Simulation summary

HSE06 ΔSCF on r2SCAN+rVV10 geometries run on am-Ta₂O₅ with a surface OH concentration of 4.7 per nm², Al atom (in C4H10AlO; bonded to O and C, and to 2 O of the surface) of the adsorbed product of the step O-H* + AlMe2(OiPr) → O-AlMe(OiPr)* + CH4, coverage 0.79 × 10¹⁴ cm⁻² (remark: not checked against measurements; one small patch, and a learned potential made the glass; the surface is metastable, as it has a lower form; the product may have lower forms) finished: Al 2p3/2 core-electron binding energy shift (ΔCEBE) from Al attached to O and 2 C in gaseous (CH3)2AlOCH(CH3)2 = -1.23 eV
r2SCAN+rVV10//rev-vdW-DF2 run on surface reaction SiH₂Cl₂* → SiH₂Cl* + Cl* over PtSi(011), Si-terminated, axes b < a < c, with a preadsorbed Pt density of 17.7 per nm², slab area 1.58 × 10⁻¹⁴ cm² per cell (remark: the same calculation in rev-vdW-DF2 missed its lab check on clean surfaces' barriers; the path may rise further; only an estimate, as no saddle converged; further bonds break past the saddle) finished: transition-state energy referenced to the vapour-phase reactant = -0.67 eV
HSE06-D3(BJ)//r2SCAN+rVV10 with a ωB97M-V cluster correction run on H-covered Ge(110), reaction GeCl4(g) + H* → GeCl3* + HCl(g) (exchange with a surface group; the two bonds swap partners) at a surface Ge atom, 1.36 nm² cell (remark: not checked against measurements) finished: binding energy before reaction (negative if bound) = -0.41 eV, reaction energy ΔE, separated reactants → separated products = -0.30 eV, reaction energy to the adsorbed product state, referenced to the separated reactants, before desorption = -0.54 eV, desorption energy E_des (gaseous product) = 0.24 eV
RPBE//rev-vdW-DF2 run on reaction Ni(CH2CHCH2)(Cp)* → Ni(CH2CHCH2)* + (Cp)* on Ni-terminated δ-Ni2Si(100) (axes b < a < c) precovered with 4.8 I per nm², slab area 1.05 × 10⁻¹⁴ cm² per cell (remark: the layer rearranges into a higher form than its reference, and a lower one may exist; it binds differently on the clean surface) finished: ΔETS relative to the clean surface (gas-phase reference for both) = 3.89 eV
r2SCAN run on In-Ga-Zn oxide (amorphous, 1:4:1 metal atomic ratio), O atom (of those within 4 Å) whose 1s level changes most at an O vacancy (charge 0) (remark: such values missed their lab check; a learned potential made the glass; some sites may ionize in a larger cell; some sites include a lasting rearrangement of the glass) finished: average magnitude of C_Q = e²qQ/h for ¹⁷O across 32 sites = 4.46 MHz, ¹⁷O NMR quadrupolar coupling magnitude abs(C_Q), lowest of 32 sites = 0.92 MHz, maximum magnitude of the ¹⁷O quadrupolar coupling constant C_Q over 32 sites = 7.12 MHz, spread (1 s.d.) in the absolute value of the nuclear quadrupole coupling constant C_Q of ¹⁷O among 32 sites = 1.44 MHz, size of the quadrupole coupling C_Q of ¹⁷O, mean over the 8 sites where it's bonded to 3 Ga = 5.04 MHz, site-averaged magnitude of C_Q for ¹⁷O coordinated to 1 In and 2 Ga (8 sites) = 5.04 MHz
rev-vdW-DF2 run on bare rutile GeO2(110), ordered monolayer of the sulfonic acid C6H6O3S (R-SO3H → RSO3* + H*, R = phenyl, H* on a surface anion), 2.8 molecules per nm², 1 per cell (remark: not checked against measurements; sensitive to the slab's thickness) finished: ΔE_rxn per molecule (vs uncoated surface + gas, negative if favourable) = -2.55 eV, monolayer formation energy per unit area from the uncoated surface and the gas (negative if favourable) = -7.1 eV/nm²
LDA run on bilayer of α-In2Se3-type Ga2Te3 (fourfold side down) on α-In2Se3-type Ga2Te3 (fourfold side up) in AcBbA AcCbA stacking, site letters run upward through the stack, cations lowercase and anions uppercase (remark: not checked against measurements; rough, as the gap is nearly or fully closed; a layer's own planes slip at some shifts, so it may keep its form only by symmetry) finished: interlayer distance between facing atomic planes = 4.168 Å
r2SCAN run on interstitial O₂ in amorphous In-Ga-O (In:Ga = 3:1), next to a void, where at charge 0 it settles as molecular O₂ in the triplet state, both O atoms lacking bonds to metal cations (remark: a learned potential made the glass; not checked against measurements, and a related check on crystals missed; one site in one model) finished: (0/2-) CTL below the CBM = 0.16 eV, (0/-) CTL below the CBM = 0.20 eV, (-/2-) CTL below the CBM = 0.12 eV
LAK on r2SCAN geometries run on amorphous In-Ga oxide (In:Ga = 1:5), O atom (bonded to 1 In and 2 Ga at 1.88 to 2.16 Å), defect-free, quenched sample 3 (remark: such values missed their lab check; a learned potential made the glass) finished: ¹⁷O C_Q = 6.20 MHz
LAK with a full core hole on r2SCAN geometries run on amorphous ternary oxide containing indium and gallium in a mole ratio of 1 to 2, O atom (neighbours Ga at 1.82 Å (which has 4 O), Ga at 1.93 Å (5 O), Ga at 2.01 Å (5 O)), defect-free, melt-quenched sample 5, broadened by 1 eV, energy scale aligned to the experimental peak of ZnO (remark: such values missed their lab check; a learned potential made the glass) finished: O K-edge absorption onset at a cross section of 0.25 Mb = 532.45 eV, O K-edge XAS intensity-weighted average energy (IWAE, 528–548 eV) = 538.85 eV, energy position of peak 1 of 2 in the O K-edge X-ray absorption near-edge structure = 534.3 eV, energy of the 2nd of 2 maxima in the oxygen K-edge X-ray absorption spectrum = 539.4 eV
optB88-vdW on rev-vdW-DF2 geometries run on bare Co(0001), ordered monolayer of the carboxylic acid C13H23F3O2 (R-COOH → RCOO* + ½ H2, R = 12,12,12-trifluorododecyl), 4.76 molecules per nm², 1 per cell (remark: not checked against measurements) finished: ΔE_rxn per molecule (vs uncoated surface + gas, negative if favourable) = -2.50 eV
r2SCAN run on In-Ga-Zn oxide (amorphous, 2:1:2 metal atomic ratio), In atom (neighbours O at 2.07, 2.10, 2.12 and 2.20 Å; nearest metal In at 3.13 Å; 2.05 Å from the defect) with the most spin in its sphere at an O vacancy with one H 3.6 Å away (charge 0; as H on metal; the missing O was bonded to 1 In, 1 Ga and 1 Zn; the metals nearest to the vacant site are In at 1.9 Å, In at 2.0 Å, In at 2.1 Å, In at 3.3 Å and In at 3.8 Å) (remark: a learned potential made the glass; this form is never the stable one in HSE06) finished: atomic s spin population ρs in the PAW sphere = 0.063 electrons, p-projected spin density integrated over the atomic PAW sphere = 0.039 electrons, local d spin magnetization in the PAW sphere = 0.008 electrons
r2SCAN ΔSCF on r2SCAN+rVV10 geometries run on hydroxylated monoclinic (1̄11) HfO₂ with surface densities of 2.3 × 10¹⁴ cm⁻² terminal OH, 2.3 × 10¹⁴ cm⁻² bridging OH and 2.3 × 10¹⁴ cm⁻² H₂O, C atom (in C4H10AlO; bonded to 3 H and Al) of the adsorbed product of the step O-H* + AlMe2(OiPr) → O-AlMe(OiPr)* + CH4, coverage 0.76 × 10¹⁴ cm⁻² (remark: not checked against measurements; the product may have lower forms) finished: shift in C 1s binding energy from that of C bonded to 3 H and Al in dimethylaluminum isopropoxide (DMAI) vapor = -0.95 eV, initial-state part of the C 1s shift (relative to C bonded to 3 H and Al in gaseous AlMe2(OiPr)) = -0.11 eV, ΔEFS(C 1s) relative to C bonded to 3 H and Al in gaseous AlMe2(OiPr) = -0.84 eV
r2SCAN+rVV10 with HSE06 band edges + a hydrogenic model with r2SCAN's band mass run on 1T-HfS2 (space group P-3m1), Br on S's site (remark: this method missed its lab check) finished: (+/0) CTL above the VBM = 1.83 eV, donor ionization energy (+/0) = 0.02 eV
r2SCAN run on Sb_Cu at the fcc Cu Σ9 (221)[11̄0] symmetric tilt grain boundary, coverage of 1 Sb per 0.39 nm² of grain boundary, strained in tension perpendicular to the boundary at 0 K without Poisson contraction, 80-site bicrystal supercell with a smallest lateral dimension of 5.1 Å and boundaries separated by 12 Å (remark: not checked against measurements; usually a few % past an instability) finished: highest normal stress reached in ideal tensile deformation = 12.9 GPa
HSE06 run on C (space group Fd3̄m, cubic), substitutional Hg (HgC), charge -1, spin 1/2, about C3v symmetry, nucleus: C with 3 C at 1.49 Å and 1 Hg at 1.96 Å, with the most spin finished: smallest-magnitude principal component of the carbon-13 HFC tensor = 15.6 MHz, ¹³C hyperfine principal value A2 (intermediate in magnitude) = 15.6 MHz, ¹³C hyperfine principal value Azz (largest in magnitude) = 174 MHz, core polarisation term of the ¹³C isotropic HFCC = -64.4 MHz
r2SCAN+rVV10 run on α-cristobalite SiO₂(101) with a single-silanol density of 4.9 nm⁻², band of the antisymmetric N-C stretch of CH3 bonded to N (3 modes per cell) at the reacting site after the step La-O-H* + Hf(NMe2)4 → La-O-Hf(NMe2)3* + HNMe2 (earlier: LaCp3 binds at O-H and loses Cp as CpH, then H2O replaces the grafted group's Cp with OH, releasing CpH (twice)), computational cell 1.6 nm² in area (remark: such values missed their lab check in r2SCAN+rVV10; other bonds also changed, which the equation doesn't show; the product may have lower forms) finished: min. harmonic freq. in the band = 1156 cm⁻¹, harmonic wave number of the uppermost mode in the band = 1179 cm⁻¹, harmonic vibrational frequency for an electric field normal to the surface = 1177 cm⁻¹, ν̃_harm for in-plane polarised light = 1166 cm⁻¹
binary-encounter-Bethe (BEB) theory on G0W0 levels//ωB97X-D3(BJ) run on gaseous RuCl(NH2), name: amidochlororuthenium (remark: not checked against measurements) finished: total EI cross section (70 eV) = 12.6 Å², total EI cross section (100 eV) = 12.2 Å², total EI cross section (200 eV) = 9.72 Å², total EI cross section (500 eV) = 5.74 Å², total EI cross section (1000 eV) = 3.49 Å²
HSE06 on r2SCAN+rVV10 geometries run on Mg-Ge codoped zincblende GaN with 25% and 25% of the cations replaced, respectively, stress-free, Ga₂₄Mg₁₂Ge₁₂N₄₈ SQS supercell, one configuration (remark: not checked against measurements) finished: ΔE relative to wurtzite = 28.1 meV per formula unit
r2SCAN ΔSCF on r2SCAN+rVV10 geometries run on bare TiN(100), N atom (in C2H6N; bonded to 2 C, and to Ti of the surface) of the adsorbed product of the step HfCp(NMe2)3 → Hf(C5H5)(NMe2)2* + NMe2*, coverage 0.86 per nm² (remark: not checked against measurements; the program warned about the relaxation's electronic state; the product may have lower forms) finished: initial-state part of the N 1s shift (relative to N bonded to 2 C and Hf in gaseous HfCp(NMe2)3, a mean over 3 such atoms, after adding the adsorbate-free surface's work function) = -0.20 eV
HSE06 + one-dimensional multiphonon theory run on indium gallium zinc oxide (InGaZnO₄) (space group P2/m, monoclinic), Al substituting for Ga complexed with a Zn-site vacancy (AlGa–VZn), cation-ordered structure, total magnetic moment 1 μB for q = -1 and 0 μB for q = -2 (remark: one charge is never the lowest (negative U); the carrier changes its orbital on the way; from an extrapolated curve; near or past the s-wave limit, so it only shows fast capture; such values missed their lab check badly, and real capture can be far faster) finished: direct NMP hole capture cross section, 300 K, charge state -2 = 4.3e-13 cm², direct NMP hole capture cross section, 150 K, charge state -2 = 9.7e-13 cm², direct NMP hole capture cross section, 450 K, charge state -2 = 2.5e-13 cm², Cp (300 K, direct multiphonon capture, defect charge q = -2 before capture) = 3.5e-06 cm³/s, Ea(σp) near 300 K, q = -2 before capture = -0.03 eV
ωB97M-V/SMD//B3LYP-D4 run on the aqueous cleavage of the Si-Si bond of SiH(SiH3)2-SiH3 (a cluster model of silicon) by F⁻, 1 further explicit water, etchant at 1 mol/L, associative path (remark: this method missed its lab check; no saddle was found, so a constrained structure stands in for it; with so few waters the separated reactants lie too high, so the etchant seems too reactive) finished: electronic energy of the Si–F bond-forming first transition state with respect to the separated reactants = -22.1 kJ mol⁻¹
r2SCAN run on amorphous Ga-Zn oxide (Ga:Zn = 5:1), Ga atom (bonded to 5 O; 3.47 Å from the defect) at interstitial H (charge -1; as a hydroxyl; nearest metals Ga at 2.4 Å, Ga at 2.5 Å, Zn at 2.8 Å, Ga at 2.9 Å and Ga at 3.0 Å) (remark: not checked against measurements; a learned potential made the glass; metals trap two of the electrons; includes a lasting rearrangement of the glass; without the cell's charged background, about 0.2 eV higher per unit of positive charge; with the core hole its sign may differ) finished: Ga 1s binding energy shift without final-state effects, relative to the Ga average in the defect-free film = 0.08 eV, initial-state Ga 1s core-level binding energy shift relative to the same atom in the defect-free structure = 0.27 eV
r2SCAN run on SiC (space group P63mc), C on Si's site at the threading edge (a-type) dislocation, 4H polytype, Burgers vector 1/3⟨11-20⟩, line along [0001], glide plane (1-100), lowest core structure found, one defect per 10.1 Å of line finished: nearest-neighbor distance of C at the dislocation core, charge state 0 = 1.38 Å, net atomic charge of C at the dislocation core from Löwdin population analysis, charge state 0 = 0.08 e, core-centre distance of the minimum-energy site, charge 0 = 2.5 Å, Voronoi excess volume, before segregation, of its most favourable core site at charge 0 = 14.7 %
r2SCAN run on a Ge dangling bond (backed by two Si and one Ge) near the interface of SiO2 on relaxed Si0.25Ge0.75(001), 1.4 Å into the Si0.25Ge0.75 from interface 1, total charge 0, reaction: Ge• + NH3 → Ge-NH2 + H (remark: one path at one site in one model; the released atom ends up bonded, not free; an end point may not be fully relaxed; the products have a lower arrangement; not checked against measurements) finished: final-state energy relative to the isolated neutral dangling bond and gas-phase NH₃ = 0.98 eV
r2SCAN run on near-interfacial O_i defect in an a-Al₂O₃/a-In₃GaZn₂O₈ stack, interface 1, depth 2.3 Å (a-Al₂O₃), coordinated by 2 O at charge +2 and by 1 Al, 1 In, 1 Zn at charge -2 (remark: one site in one model; the glass itself may hold the carrier; the defect moves or rebonds away from this site; its depth differs with its charge; the same calculation in HSE06 missed its lab check) finished: trap energy ET − EV for the 0/-2 transition, with respect to the a-In₃GaZn₂O₈ valence band = 0.91 eV
LAK on r2SCAN geometries run on amorphous ternary oxide containing indium and gallium in a mole ratio of 2 to 1, In atom (neighbours O at 2.04, 2.10, 2.11 and 2.14 Å; nearest metal Ga at 3.38 Å; 4.35 Å from the defect) at an O vacancy (charge +1; the missing O was bonded to 2 In and 1 Ga; nearest metals In at 2.0 Å, Ga at 2.0 Å, In at 2.0 Å, In at 3.5 Å and In at 3.9 Å) (remark: not checked against measurements; a learned potential made the glass; the structure isn't a minimum in HSE06; it may ionize in a larger cell; the isotropic part lacks core polarization; this form is never the stable one in HSE06) finished: isotropic part of the ¹¹⁵In hyperfine tensor = 92.0 MHz, ¹¹⁵In HFCC (smallest-magnitude principal component) = 91.0 MHz, ¹¹⁵In hyperfine coupling tensor principal component (intermediate in magnitude) = 92.0 MHz, largest-magnitude principal value of the ¹¹⁵In hyperfine tensor = 94.0 MHz
r2SCAN on HSE06 geometries run on wurtzite GaN (space group P63mc), Pt on Ga's site, charge +2, spin 1/2, about Cs symmetry, nucleus: N with 3 Ga at 1.97 to 2.02 Å and 1 Pt at 1.98 Å, 1.98 Å from the atom with the most spin, mean of 2 alike finished: ¹⁴N quadrupole coupling constant e²qQ/h = 2.14 MHz, spin-up minus spin-down electron count in the atom's Voronoi cell = 0.182 electrons
B2GP-PLYP-D3(BJ)//ωB97X-D3(BJ) run on gas-phase ion-pair formation e⁻ + SnH2(NMe2)2 → SnH2(NMe2)⁻ + NMe2⁺ (rearranged) + e⁻ (remark: not checked against measurements) finished: thermodynamic threshold energy at 0 K = 6.39 eV
r2SCAN+rVV10 run on otherwise uncovered (110) surface of AlAs, reaction H2(g) + CH3* → H* + CH4(g) (exchange with a surface group; the molecule's H atom bonds to the surface group's C atom, and the rest of the molecule stays on the surface) at a surface Al atom, adjacent As-H group, surface supercell of 1.36 nm² finished: TS distance between the H and C atoms that become bonded = 1.47 Å, R(H-H) in the transition-state geometry, bond broken = 1.00 Å, TS bond length of the Al–C bond that is cleaved = 2.09 Å, minimum possible magnitude of the imaginary frequency at the saddle point = 1016 cm⁻¹
HSE06 on r2SCAN geometries run on amorphous ternary oxide containing indium and zinc in a mole ratio of 1 to 5, Zn atom (bonded to 5 O; to 4 O without the defect; 3.80 Å from the defect) at interstitial H (charge -1; as H on metal; nearest metals Zn at 1.6 Å, Zn at 1.7 Å, Zn at 2.4 Å, Zn at 2.5 Å and In at 3.1 Å) (remark: such values missed their lab check; a learned potential made the glass; usually not the lowest form at this charge) finished: C_Q(⁶⁷Zn) = -22.0 MHz
harmonic transition-state theory on r2SCAN+rVV10//rev-vdW-DF2 run on the reaction W(CH3)6* + O* → W(CH2)(CH3)5* + OH* on W(110) (remark: the same calculation in rev-vdW-DF2 missed its lab check on barriers) finished: log10(kf/s⁻¹) at 200 °C, per site at unit coverages = 0.4, log10(kf/s⁻¹) at 300 °C, per site at unit coverages = 2.4, log10(kf/s⁻¹) at 400 °C, per site at unit coverages = 3.9, log10 of the reverse rate coefficient in s⁻¹ per surface site at 300 °C, for unit coverages of the reacting species = -15.3